Simulation summary

Within LAK on r2SCAN geometries, an O atom (bonded to 1 In, 1 Ga and 2 Zn; 2.98 Å from the defect) at an O vacancy holding one H (charge +1; as H on metal; the missing O was bonded to 2 Ga and 1 Zn; nearest metals Ga at 1.8 Å, Zn at 2.0 Å, Ga at 2.8 Å, In at 2.9 Å and In at 3.4 Å) in amorphous form of InGaZnO$_{4}$ (remark: such values missed their lab check; a learned potential made the glass; includes a lasting rearrangement of the glass) is found to have a ¹⁷O quadrupolar coupling constant C_Q of -3.25 MHz.